Simulation summary

Task: estimate the transition-state theory on optB88-vdW//r²SCAN+rVV10 (no better than guessing on published processes) result for the initial uptake of tricarbonyl(trimethylenemethane)ruthenium with no inhibitor on clean (0001) surface of ruthenium versus AlN(0001) with 3/4 ML of NH<sub>2</sub> and 1/4 ML of NH<sub>3</sub> bound atop the surface Al atoms (precursor at 10 Pa) (remark: r2SCAN+rVV10 missed its lab check on sticking probabilities; first steps on ideal surfaces, not a film's selectivity; this approach missed its lab check on selectivity; uptake on AlN may be too low; uptake on Ru(0001) may be too high).
Answer: log10 of the uptake rate ratio of Ru(0001) to AlN at 150 °C 16.9, log10 of the uptake rate ratio of Ru(0001) to AlN at 250 °C 14.4 and log10 of the uptake rate ratio of Ru(0001) to AlN at 350 °C 12.6